First-principles data

When Sr(C5Me5)2 adsorbed on hydroxylated α-Al2O3(0001), with 15.3 bridging OH per nm² (molecularly adsorbed at 0.73 per nm²) is calculated with ωB97M-V//r2SCAN+rVV10 (remark: not checked against measurements), the adsorption energy, negative when adsorption is favourable is -1.27 eV.

When HCHO adsorbed on α-cristobalite SiO2(101) with 2.4 × 10¹⁴ OSiMe3 and 2.4 × 10¹⁴ OH per cm² (molecularly adsorbed at 0.61 per nm²) is calculated with RPBE-D3//r2SCAN+rVV10 (remark: not checked against measurements; distant slab atoms move, so it may depend on the cell's size; one of several forms of this termination; at best metastable, as a reacted form is lower in r2SCAN+rVV10), the adsorption energy, negative when adsorption is favourable is -0.47 eV.

We ran RPA@PBEsol//r2SCAN+rVV10 on AlCl3 adsorbed on Si(111), with one OH on each top Si atom (coverage 0.87 per nm², intact) (remark: not checked against measurements; an idealized termination; counts from the monomer, though the vapour can be largely dimers) and found that its adsorption energy, negative when adsorption is favourable is -1.67 eV.

We ran rev-vdW-DF2 on HF adsorbed on Mo(110) precovered with 10.7 O per nm² (1.12 nm² cell) (remark: this method missed its lab check on clean surfaces; the layer has a lower arrangement that the search missed) and found that its surface binding energy of the adsorbate, Eb (negative if bound) is -0.41 eV and its ΔE_ads relative to the clean surface (positive = weaker adsorption) is -0.09 eV.

When BuNH2 adsorbed on β-Si3N4(0001) with 6.0 F and 6.0 NH per nm² (molecularly adsorbed at 0.67 per nm²) is calculated with ωB97M-V//r2SCAN+rVV10 (remark: not checked against measurements), the adsorption energy, negative when adsorption is favourable is -0.64 eV.

We ran RPBE-D3//r2SCAN+rVV10 on SiH3Cl adsorbed on hydroxylated monoclinic HfO2(-111), with 2.3 terminal OH and 2.3 bridging OH per nm² (coverage 0.76 per nm², intact) (remark: not checked against measurements; partly dissociated, with a bond stretched by over 18%; at best metastable, as a reacted form is lower in r2SCAN+rVV10) and found that its adsorption energy, negative when adsorption is favourable is -0.97 eV.

We ran optB88-vdW//rev-vdW-DF2 on atomic bromine adsorbed on the Si-terminated (210) surface of HfSi (b < c < a setting) (remark: the same calculation in rev-vdW-DF2 missed its lab check) and found that its surface binding energy of the adsorbate, Eb (negative if bound) is -3.55 eV and its formation energy relative to HBr(g) and H2(g) is -1.93 eV.